SnSi2 [I-4m2], -1% biaxial strain in the (001) plane | GFN1-xTB (tight binding) | average volume per atom 25 Å3/atom